{"formula": "CrNbC2", "case": "(11-20) surface slab, thickness ≈ 7 Å, indices referred to the ordered cell, Al substituted for the outermost Cr", "xc": "PBE", "remark": "doubtful", "⟨dNN⟩ [Å]": 2.025, "z_max − z_min of the atomic positions [Å]": 6.053, "shortest interatomic distance between a substituted site and the remainder of the film [Å]": 1.977}
{"formula": "gamma-GaSe", "sg": "R3m", "case": "sheet, 2 layers", "xc": "HSE06@PBE", "E_vac − E_VBM [eV]": 5.85, "experiment": "GaSe (phase not stated): ionisation energy 5.4 eV"}